First-principles data

Compound & System & Method & Remark & Result \\
\hline
vitreous Al$_2$O$_3$ & one Ar atom, deepest energy well in a single cell, centered 2.37 Å from the closest atom of the undisturbed matrix, with a closest contact of 2.71 Å between Ar and Al & PBE0-D3(BJ) on r2SCAN+rVV10 geometries & not checked against measurements; a learned potential made the glass & E(host + dissolved gas) − E(host) − E(free gas) 0.77 eV \\
an extra W atom in amorphous Ta75Si25 & relaxed from the largest voids, mean over sites & PBEsol on r2SCAN geometries & not checked against measurements; a learned potential made the glass & solution energy with respect to elemental bulk W 1.43 eV \\
an extra Ca atom in hydrogenated amorphous silicon nitride (SiN:H) with 20% H & charge 0, mean over cells' lowest sites & r²SCAN & not checked against measurements; the glass is a bond-switching model; the guest binds to a flaw of the glass in some cells & solution energy with respect to elemental bulk Ca -2.38 eV; solution energy referenced to the isolated Ca atom -4.48 eV \\
interstitial Li in amorphous Na$_2$Si$_2$O$_5$ & net charge +1, Fermi energy at midgap, cell average over ground-state sites & r2SCAN+rVV10 on r2SCAN geometries & not checked against measurements; a learned potential made the glass & solution energy with respect to elemental bulk Li -2.31 eV; solution energy referenced to the isolated Li atom -3.93 eV \\